Computed values

Formula  Space group  Theory  Remark  Energy of mixing from Ag3SbTe4 and Cu3SbTe4 in the C2/m structure [meV/atom]
CuAg2SbTe4  Cmmm, orthorhombic  DFT-r2SCAN  doubtful: the cell and its end members may not have kept one structure  11.34